LAK gives HfZrAl6 [Cmcm] (remark: doubtful: it includes the strain energy of another functional's geometry) a formation energy referenced to the I4/mmm phases of ZrAl3 and HfAl3 of 0.452 meV per atom.